Within PBEsol, ordered NbCoSi₀.₅Ge₀.₅ [P-4m2, No. 115] (uniaxial [001] strain of +2.4%) is found to have a directionally averaged hole effective mass (harmonic mean) of 0.562 m₀, an energy difference ΔE with respect to the unstrained lattice of 7.042 meV atom⁻¹ and a uniaxial normal stress (compression negative) of 6.331 GPa.
Li2CuTaS4 [Pc] was studied in PET-MAD-S 1.6 (machine-learned potential), where its isotropic shear modulus μ (Hill approximation) equals 16.21 GPa, its Young's modulus (Voigt–Reuss–Hill average) equals 43.17 GPa, its Poisson's ratio (Voigt–Reuss–Hill average) equals 0.331, its polycrystalline longitudinal sound velocity equals 4.065 km s⁻¹, its shear sound speed (polycrystalline) equals 2.042 km s⁻¹ and its ΘD (elastic) equals 248.6 K.